DFT results

With r2SCAN+rVV10, we obtain for TaN(100) (Fm3̄m) on Zr₂Ni(101) (I4/mcm) a work of separation of 3.48 J/m^2, a minimum atom–atom distance between film and substrate of 2.15 Å and a Φ(TaN) − Φ(Zr₂Ni) of -0.61 eV.
With r2SCAN+rVV10, we obtain for Na(110)/TiSi(110) (FeB type) a work of separation of 1.10 J/m^2, a work of adhesion (lesser of the work of separation and twice the metal surface energy) of 0.53 J/m^2, an equilibrium contact angle of 0 degrees and an equilibrium interfacial distance d0 of 2.14 Å.
With r2SCAN+rVV10, we obtain for Pnnm RuAs2(001) on P6322 SrTa4O11(10-12) a minimum atom–atom distance between film and substrate of 1.82 Å.
Calculations on BeTe(100) (F4̄3m) on an InGaP₂(001) (P4̄m2) [zincblende (100)] substrate, lattice match 4 with r2SCAN+rVV10 with dielectric-dependent hybrid r2SCAN band edges (remark: not checked against measurements) yield a valence band offset (BeTe relative to InGaP₂) of 0.37 eV and a conduction band offset (BeTe relative to InGaP₂) of 1.20 eV.